DFT results

YLuSi$_2$O$_7$ [No. 5], uniaxial strain ε = +2% along [001]; DFT-PBE; average electron effective mass: 0.47 m₀
rutile (TiO$_2$), +3.6% biaxial strain parallel to (001); DFT (r2SCAN); calculated bandgap: 2.31 eV; vs experimental value: unstrained TiO2 (rutile, P42/mnm): band gap = 3.0 eV